Calculated properties

We ran r2SCAN+rVV10 on SiH3(NEt2) adsorbed on a free monolayer of MoS2 (molecular adsorption, coverage 0.72 nm⁻²) and found that its shortest adsorbate-surface H(ads)···S(surf) contact (non-bonded) is 2.88 Å, its largest change in d(Si–N) from the free to the adsorbed molecule is 0.013 Å and its largest change in d(Si–H) from the free to the adsorbed molecule is -0.012 Å.